Q: What does r2SCAN meta-GGA give for AlAs (F-43m, No. 216) (relaxed [100] tensile loading at a fixed hydrostatic pressure of 4 GPa, with the pressurized crystal as the stress and strain reference) (remark: past the first instability in r2SCAN)?
A: The volumetric strain at a tensile strain of 27.5% is 12.9 %, the volumetric strain at a tensile strain of 30% is 14.2 %, the volumetric strain at a tensile strain of 32.5% is 14.4 % and the volumetric strain at a tensile strain of 35% is 14.0 %.

Q: What does r2SCAN meta-GGA give for an ordered alloy with Se substituting for 1 of 16 Si atoms in Si (Fd-3m, No. 227) (neutral Si15Se supercell, space group R3m, uniaxial tension along [111], all other stress components relaxed) (remark: the cell distorts with no load, and only one orientation of that was followed; a metastable form, as the cell has a lower one with no load)?
A: The volumetric strain at a tensile strain of 1% is 0.6 %, the volumetric strain at a tensile strain of 2.5% is 1.5 %, the volumetric strain at a tensile strain of 5% is 3.1 %, the volumetric strain at a tensile strain of 7.5% is 4.7 %, the volumetric strain at a tensile strain of 10% is 6.6 % and the volumetric strain at a tensile strain of 12.5% is 8.5 %.

Q: What does r2SCAN meta-GGA give for Sn (I41/amd, No. 141) (white-tin-type structure, (110)[001] shear, other stresses relaxed) (remark: past the first instability in r2SCAN)?
A: The volumetric strain at a shear strain of 10.5% is 0.5 %, the volumetric strain at a shear strain of 12.2% is 0.6 %, the volumetric strain at a shear strain of 14% is 0.8 % and the volumetric strain at a shear strain of 17.5% is 1.2 %.

Task: estimate the r2SCAN meta-GGA result for Si3N4 (P31c, No. 159) (α-Si3N4 structure type, shear on the (11-20) plane along [0001], all other stress components relaxed) (remark: the indices depend on the axes' setting, which may be turned 180° about c from the usual one).
Answer: volumetric strain at a shear strain of 1.4% 0.0 %, volumetric strain at a shear strain of 3.5% 0.0 %, volumetric strain at a shear strain of 7% -0.1 %, volumetric strain at a shear strain of 10.5% -0.2 %, volumetric strain at a shear strain of 14% -0.4 % and volumetric strain at a shear strain of 17.5% -0.6 %

Task: estimate the r2SCAN meta-GGA result for Al3Sc (Pm-3m) (L12 structure, in uniaxial strain normal to (111), lateral lattice held).
Answer: volumetric strain at a tensile strain of 18% 18.0 %, volumetric strain at a tensile strain of 21% 21.0 % and volumetric strain at a tensile strain of 24% 24.0 %

Task: estimate the r2SCAN meta-GGA result for CoAl (Pm-3m, No. 221) (fully relaxed (001)[100] shear deformation) (remark: run without spin, though a magnetic state lies lower at the highest stress).
Answer: volumetric strain at a shear strain of 1.4% 0.0 %, volumetric strain at a shear strain of 3.5% 0.1 %, volumetric strain at a shear strain of 7% 0.4 %, volumetric strain at a shear strain of 10.5% 0.9 %, volumetric strain at a shear strain of 14% 1.6 % and volumetric strain at a shear strain of 17.5% 2.4 %

Q: What does r2SCAN meta-GGA give for KTaO3 (Pm-3m, No. 221) (cubic perovskite, (110)[1-10] shear, remaining stress components relaxed) (remark: past the first instability in r2SCAN)?
A: The volumetric strain at a shear strain of 1.4% is 0.0 %, the volumetric strain at a shear strain of 3.5% is 0.2 %, the volumetric strain at a shear strain of 7% is 0.7 %, the volumetric strain at a shear strain of 10.5% is 1.5 %, the volumetric strain at a shear strain of 14% is 2.6 % and the volumetric strain at a shear strain of 17.5% is 4.0 %.

Q: What does r2SCAN meta-GGA give for TaN (P-62m) (ε-phase structure, in shear on (01-10) along [0001], other stresses relaxed)?
A: The volumetric strain at a shear strain of 1.4% is 0.0 %, the volumetric strain at a shear strain of 3.5% is 0.1 %, the volumetric strain at a shear strain of 7% is 0.4 %, the volumetric strain at a shear strain of 10.5% is 0.9 %, the volumetric strain at a shear strain of 14% is 1.6 % and the volumetric strain at a shear strain of 17.5% is 2.4 %.

Task: estimate the r²SCAN+rVV10 result for WS2 (P63/mmc, No. 194) (2H, uniaxial tensile stress along [10-10]).
Answer: volumetric strain at a tensile strain of 30% 18.4 %

Q: What does r2SCAN meta-GGA give for an ordered alloy with Si substituting for 1 of 8 N atoms in TiN (Fm-3m, No. 225) (neutral Ti8N7Si cell of symmetry Fm-3m, in tension along [100], other stresses relaxed)?
A: The volumetric strain at a tensile strain of 15% is 10.1 %, the volumetric strain at a tensile strain of 17.5% is 11.8 % and the volumetric strain at a tensile strain of 20% is 13.5 %.

Q: What does r2SCAN meta-GGA give for an ordered alloy with Ca substituting for 1 of 16 Mo atoms in Mo (Im-3m, No. 229) (Mo15Ca cell in Pm-3m, no net charge, uniaxial-stress tension in [100], other stress components zero)?
A: The volumetric strain at a tensile strain of 15% is 5.9 %.

Task: estimate the r2SCAN meta-GGA result for HfN (Fm-3m, No. 225) (under uniaxial tension along [111], all other stress components relaxed) (remark: past the first instability in r2SCAN).
Answer: volumetric strain at a tensile strain of 20% 10.9 %, volumetric strain at a tensile strain of 22.5% 12.8 %, volumetric strain at a tensile strain of 25% 14.9 %, volumetric strain at a tensile strain of 27.5% 17.0 %, volumetric strain at a tensile strain of 30% 19.2 % and volumetric strain at a tensile strain of 32.5% 21.6 %

Q: What does r2SCAN meta-GGA give for NiAl (Pm-3m) (in tension along [210], other stresses relaxed)?
A: The volumetric strain at a tensile strain of 1% is 0.3 %, the volumetric strain at a tensile strain of 2.5% is 0.8 %, the volumetric strain at a tensile strain of 5% is 1.5 %, the volumetric strain at a tensile strain of 7.5% is 2.1 %, the volumetric strain at a tensile strain of 10% is 2.7 % and the volumetric strain at a tensile strain of 12.5% is 3.2 %.

Task: estimate the r2SCAN meta-GGA result for an ordered alloy with Ge on 1 of 16 Cu sites in Cu (Fm-3m) (neutral Cu15Ge cell of symmetry Im-3m, in tension along [110], other stresses relaxed).
Answer: volumetric strain at a tensile strain of 8.8% 1.4 % and volumetric strain at a tensile strain of 10% 1.3 %

Q: What does r2SCAN meta-GGA give for SiO2 (P41212, No. 92) (low cristobalite, [110] uniaxial tensile loading, transverse and shear stresses relaxed)?
A: The volumetric strain at a tensile strain of 1% is 1.3 %, the volumetric strain at a tensile strain of 2.5% is 2.9 % and the volumetric strain at a tensile strain of 5% is 6.2 %.

Task: estimate the r2SCAN meta-GGA result for an ordered alloy with Si substituting for 1 of 32 Ge atoms in Ge (Fd-3m, No. 227) (neutral Ge31Si supercell, space group I-43m, uniaxial tension along [111], all other stress components relaxed).
Answer: volumetric strain at a tensile strain of 1% 0.8 %, volumetric strain at a tensile strain of 2.5% 1.7 %, volumetric strain at a tensile strain of 5% 3.8 %, volumetric strain at a tensile strain of 7.5% 5.8 %, volumetric strain at a tensile strain of 10% 7.9 % and volumetric strain at a tensile strain of 12.5% 10.0 %

Task: estimate the r2SCAN meta-GGA result for HfSi2 (Cmcm) (C49 structure, axes c < a < b, in tension along [100], other stresses relaxed) (remark: past the first instability in r2SCAN).
Answer: volumetric strain at a tensile strain of 12.5% 5.5 %, volumetric strain at a tensile strain of 15% 6.6 %, volumetric strain at a tensile strain of 17.5% 7.4 %, volumetric strain at a tensile strain of 20% 8.0 %, volumetric strain at a tensile strain of 22.5% 8.2 % and volumetric strain at a tensile strain of 23.8% 8.0 %

Task: estimate the r2SCAN meta-GGA result for RuSi (Pm-3m, No. 221) (relaxed [111] tensile loading at a fixed hydrostatic pressure of 4 GPa, with the pressurized crystal as the stress and strain reference) (remark: past the first instability in r2SCAN).
Answer: volumetric strain at a tensile strain of 25% 9.8 %, volumetric strain at a tensile strain of 27.5% 10.8 %, volumetric strain at a tensile strain of 30% 11.7 % and volumetric strain at a tensile strain of 32.5% 12.5 %

Q: What does r2SCAN meta-GGA give for CdTe (F-43m) (in shear on (001) along [100], other stresses relaxed)?
A: The volumetric strain at a shear strain of 1.4% is 0.0 %, the volumetric strain at a shear strain of 3.5% is 0.0 %, the volumetric strain at a shear strain of 7% is -0.2 %, the volumetric strain at a shear strain of 10.5% is -0.3 %, the volumetric strain at a shear strain of 14% is -0.6 % and the volumetric strain at a shear strain of 17.5% is -0.9 %.

Q: What does r2SCAN meta-GGA give for ScN (Fm-3m, No. 225) (fully relaxed (110)[1-10] shear deformation)?
A: The volumetric strain at a shear strain of 1.4% is 0.0 % and the volumetric strain at a shear strain of 3.5% is 0.2 %.

Task: estimate the r2SCAN meta-GGA result for ZnO (P63mc, No. 186) (wurtzite, [2-1-10] tension at a fixed hydrostatic pressure of 4 GPa, other stress components relaxed, stress and strain relative to the hydrostatic state).
Answer: volumetric strain at a tensile strain of 1% 0.2 %, volumetric strain at a tensile strain of 2.5% 0.4 %, volumetric strain at a tensile strain of 5% 0.6 %, volumetric strain at a tensile strain of 7.5% 0.6 %, volumetric strain at a tensile strain of 10% 0.3 % and volumetric strain at a tensile strain of 12.5% -0.4 %

Task: estimate the r2SCAN meta-GGA result for VAl3 (I4/mmm, No. 139) (tI8 D0₂₂, stretched along [001] under uniaxial stress) (remark: run without spin, though a magnetic state lies lower at the highest stress; past the first instability in r2SCAN).
Answer: volumetric strain at a tensile strain of 32.5% 27.9 %

Task: estimate the r2SCAN meta-GGA result for PtAl2 (Fm-3m) (fluorite-type structure, in uniaxial strain normal to (110), lateral lattice held).
Answer: volumetric strain at a tensile strain of 1.2% 1.2 %, volumetric strain at a tensile strain of 3% 3.0 %, volumetric strain at a tensile strain of 6% 6.0 %, volumetric strain at a tensile strain of 9% 9.0 %, volumetric strain at a tensile strain of 12% 12.0 % and volumetric strain at a tensile strain of 15% 15.0 %

Q: What does r2SCAN meta-GGA give for InAs (F-43m, No. 216) (tensile axis [100], superimposed isotropic tension held at 2 GPa, remaining stresses relaxed, with the hydrostatically expanded crystal as the stress and strain reference)?
A: The volumetric strain at a tensile strain of 30% is 15.6 %, the volumetric strain at a tensile strain of 32.5% is 16.5 %, the volumetric strain at a tensile strain of 35% is 17.4 %, the volumetric strain at a tensile strain of 37.5% is 17.8 % and the volumetric strain at a tensile strain of 40% is 16.9 %.